First-principles data

Hf4Ru5Zn (P4/mmm) by LDA → density of states within about 0.2 eV of the Fermi level 0.369 states/eV per atom
CuNi (Pmma) by GGA-PBEsol → density of states within about 0.2 eV of the Fermi level 1.338 states/eV per atom, shear modulus (Hill average) 71.61 GPa, Young's modulus (Hill average) 191.8 GPa, Poisson's ratio (Hill average) 0.339, longitudinal speed of sound in a polycrystal 5.597 km/s, transverse speed of sound in a polycrystal 2.760 km/s [observed: Cu0.5Ni0.5 (alloy, Fm-3m): Young's modulus = 200 GPa (film, homogeneous annealed foil, (111) texture, in-plane, microtensile test)]
Mo1 Nb2 Ta1 W4 (R3̄m) by HSE12s → density of states within about 0.2 eV of the Fermi level 0.476 states/eV per atom
Fe5Pt3 (I-4m2) by GGA-PBEsol → density of states within about 0.2 eV of the Fermi level 1.008 states/eV per atom, spin polarisation near the Fermi level -35.37 %, largest spin moment on one atom 2.868 μB
Fe1 Mg1 Sc2 (P4/mmm), ε_biax = +1% in the (001) plane by TM → density of states within about 0.2 eV of the Fermi level 0.414 states/eV per atom, energy relative to the unstrained cell 1.732 meV/atom, mean in-plane stress, positive in tension 1.454 GPa
PtCu6Pb (P-6m2) by r2SCAN-L (remark: doubtful: the k-mesh, or the interpolation on it, may be too coarse) → density of states within about 0.2 eV of the Fermi level 0.250 states/eV per atom
Ti6RuPd (Pm-3) by LDA → density of states within about 0.2 eV of the Fermi level 1.348 states/eV per atom
Ba2 Ca1 O6 Os1 (I4/m) by GGA-PBEsol (remark: not the ground state) → density of states within about 0.2 eV of the Fermi level 0.518 states/eV per atom, spin polarisation near the Fermi level 62.55 %, largest spin moment on one atom 0.797 μB
Mo1 O6 Ta2 Ti1 (R3) by GGA-PBEsol → density of states within about 0.2 eV of the Fermi level 0.446 states/eV per atom, spin polarisation near the Fermi level 12.45 %, largest spin moment on one atom 0.744 μB
As2 Mo1 (Cmc2₁) by sX-LDA → density of states within about 0.2 eV of the Fermi level 0.115 states/eV per atom
Cu6 Ta1 Ti2 (P6/mmm), external pressure of 4.5 GPa by rVV10 → density of states within about 0.2 eV of the Fermi level 0.499 states/eV per atom
MoNi7 (P-6m2), +1% biaxial strain in the (0001) plane by LDA → density of states within about 0.2 eV of the Fermi level 1.113 states/eV per atom, energy relative to the unstrained cell 3.168 meV/atom, mean in-plane stress, positive in tension 4.604 GPa
Eu4 O1 Sb2 (I4/mmm), biaxially strained by +2.4% in the (001) plane, cell otherwise fixed by GGA-PBEsol (remark: doubtful: the average over energy may be far from the value at the Fermi level itself, and can even change the other way) → density of states within about 0.2 eV of the Fermi level 1.117 states/eV per atom
MgZr3As (Pm-3m) by AM05 → density of states within about 0.2 eV of the Fermi level 0.735 states/eV per atom
Mo2 V3 (R3̄m), +3% [112̄0] uniaxial strain by r²SCAN → density of states within about 0.2 eV of the Fermi level 0.938 states/eV per atom, energy relative to the unstrained cell 5.141 meV/atom, uniaxial stress, positive in tension 3.182 GPa
Ag1 Co4 Ir1 (P4/mmm) by PBEsol+SOC → density of states within about 0.2 eV of the Fermi level 1.271 states/eV per atom, largest spin moment on one atom 1.741 μB, largest orbital moment on one atom, in size 0.089 μB